{"formula": "VOBr2 (vanadyl dibromide)", "sg": "Immm", "xc": "r2SCAN+rVV10", "E(lowest collinear) − E(spin spiral) [meV per magnetic atom]": 0.5, "spin-spiral period [angstrom]": 11, "departure from collinearity between the closest mutually rotated neighbouring moments in the spiral [deg]": 57, "twist rate of the spin spiral [° per nm]": 341}
{"formula": "Sr2NiMoO6", "sg": "I4/m", "xc": "r2SCAN+U", "E(lowest collinear) − E(spin spiral) [meV per magnetic atom]": 0.0, "twist rate of the spin spiral [° per nm]": 0, "departure from collinearity between the closest mutually rotated neighbouring moments in the spiral [deg]": 0.00, "fractional lowering of the spin-twist energy by competing exchange [%]": 0.0}
{"formula": "Fe(OH)Br", "sg": "C2/m", "xc": "r2SCAN+U+rVV10", "E(lowest collinear) − E(spin spiral) [meV per magnetic atom]": 0.4, "spin-spiral period [angstrom]": 9, "departure from collinearity between the closest mutually rotated neighbouring moments in the spiral [deg]": 70, "twist rate of the spin spiral [° per nm]": 396}
{"formula": "FeBr3 (ferric bromide)", "sg": "R-3", "xc": "r2SCAN+rVV10", "E(lowest collinear) − E(spin spiral) [meV per magnetic atom]": 0.5, "spin-spiral period [angstrom]": 17, "departure from collinearity between the closest mutually rotated neighbouring moments in the spiral [deg]": 55, "twist rate of the spin spiral [° per nm]": 207}
{"formula": "CuCl2 (cupric chloride)", "sg": "P4_2/mnm", "xc": "r2SCAN+rVV10", "E(lowest collinear) − E(spin spiral) [meV per magnetic atom]": 3.3, "twist rate of the spin spiral [° per nm]": 197, "spin-spiral period [angstrom]": 18, "departure from collinearity between the closest mutually rotated neighbouring moments in the spiral [deg]": 65}
{"formula": "MnTiN2", "sg": "P3m1", "xc": "r2SCAN", "E(lowest collinear) − E(spin spiral) [meV per magnetic atom]": 36.4, "twist rate of the spin spiral [° per nm]": 787, "spin-spiral period [angstrom]": 5, "departure from collinearity between the closest mutually rotated neighbouring moments in the spiral [deg]": 60}
{"formula": "AgCrS2 (silver chromium disulfide)", "sg": "R3m", "xc": "r2SCAN", "E(lowest collinear) − E(spin spiral) [meV per magnetic atom]": 0.0, "twist rate of the spin spiral [° per nm]": 0, "departure from collinearity between the closest mutually rotated neighbouring moments in the spiral [deg]": 0.00, "fractional lowering of the spin-twist energy by competing exchange [%]": 75}
{"formula": "LiCoAsO4 (lithium cobalt arsenate)", "sg": "Cmcm", "xc": "r2SCAN+U", "E(lowest collinear) − E(spin spiral) [meV per magnetic atom]": 0.5, "twist rate of the spin spiral [° per nm]": 220, "spin-spiral period [angstrom]": 16, "departure from collinearity between the closest mutually rotated neighbouring moments in the spiral [deg]": 69}
{"formula": "Ac2CoMnO6", "sg": "C2/m", "xc": "r2SCAN+U", "E(lowest collinear) − E(spin spiral) [meV per magnetic atom]": 0.0, "twist rate of the spin spiral [° per nm]": 0, "departure from collinearity between the closest mutually rotated neighbouring moments in the spiral [deg]": 0.00, "fractional lowering of the spin-twist energy by competing exchange [%]": 25}
{"formula": "MnAsO4·H2O", "sg": "C2/c", "xc": "r2SCAN+U", "E(lowest collinear) − E(spin spiral) [meV per magnetic atom]": 0.3, "spin-spiral period [angstrom]": 18, "departure from collinearity between the closest mutually rotated neighbouring moments in the spiral [deg]": 11, "twist rate of the spin spiral [° per nm]": 204}
{"formula": "Li2AlCrO4", "sg": "R-3m", "xc": "r2SCAN+U", "E(lowest collinear) − E(spin spiral) [meV per magnetic atom]": 1.9, "twist rate of the spin spiral [° per nm]": 422, "spin-spiral period [angstrom]": 9, "departure from collinearity between the closest mutually rotated neighbouring moments in the spiral [deg]": 60}